First-principles data

formula & symmetry & system & method & remark & result \\
\hline
tetragonal Al3PAs2 & I-4m2, #119 & (110) in-plane biaxial strain of +0.8% & DFT (LDA) & - & calculated E_g (direct) 1.682 eV \\
Ge3S2Se4 & P3m1 & - & r²SCAN+rVV10 & doubtful: the gap is so narrow that the bands may be crossed or inverted & calculated E_g (direct) 0.603 eV \\
orthorhombic Sn3ZrO8 & Pmmm, #47 & - & GW (G0W0@r²SCAN) & - & calculated E_g (direct) 3.466 eV \\
hexagonal B2Cl3I3 & P-6, #174 & 0.5 GPa & HSE06+D3 & - & calculated E_g (direct) 3.866 eV \\
monoclinic GeSi7 & Cm, #8 & (001) in-plane biaxial strain of -0.8% & DFT-HSE06 & - & calculated E_g (direct) 1.479 eV; total energy per atom referenced to zero strain 1.650 meV/atom; mean in-plane stress σ_∥ (positive = tensile) -1.633 GPa \\
trigonal RuInKH6 & P312, #149 & - & DD-RSH-CAM & - & calculated E_g (direct) 4.526 eV \\
rhombohedral Al4Ga3As7 & R3m, #160 & - & DFT-HSE06 & - & calculated E_g (direct) 1.880 eV \\
trigonal Zn2BeTe3 & P3m1, #156 & 1 GPa & QSGW & - & calculated E_g (direct) 3.564 eV \\